Within r2SCAN on HSE06 geometries, Li on Ga's site next to Mn on Ga's site in wurtzite GaN (P63mc) (charge -2, spin 2, about Cs symmetry, nucleus: Ga with 4 N at 1.93 to 1.96 Å, 3.23 Å from the atom with the most spin, mean of 2 alike) (remark: the isotropic part lacks core polarization; in a test radical the isotropic part was over 25% off the all-electron value) is found to have an isotropic hyperfine parameter a(⁶⁹Ga) of 15.0 MHz and a Ga-69 dipolar hyperfine constant A_dip (A∥ = A_iso + 2A_dip) of 0.71 MHz.